Computed values

ordered W0.5Mo0.5O3 in #38, -1.5% uniaxial strain along [010]
functional: PET-OMat-S (machine-learned potential)
average volume per atom: 14.3 A^3/atom

CoNiSi in #216, on the lattice of PtNiSi
functional: WC
magnetization M: 0.63 μ_B/atom

Sb2S3, sheet, +1.6% uniaxial strain along a shortest lattice vector
functional: DFT (PBE)
computed bandgap: 0.62 eV

MoCo8Ni in #156
functional: EAM (force field)
polycrystalline shear modulus in the Voigt-Reuss-Hill approximation: 34.54 GPa
Young's modulus E in the Hill approximation: 97.10 GPa
single-crystal elastic constant C11: 212.7 GPa
single-crystal elastic constant C12: 180.6 GPa
single-crystal elastic constant C13: 110.5 GPa
single-crystal elastic constant C33: 312.6 GPa

AlOCl in Pmmn, +2% uniaxial strain along [100]
functional: GW (G0W0@PBE)
computed bandgap: 8.53 eV

CaFCl in #129
functional: DFT (LDA)
computed bandgap: 5.33 eV

ordered Mg0.5Hg0.25Zn0.25S in #99
functional: DFT (PBEsol)
average volume per atom: 18.0 A^3/atom

CaIn2Se4 in #82
functional: DFT (PBEsol)
average volume per atom: 27.9 A^3/atom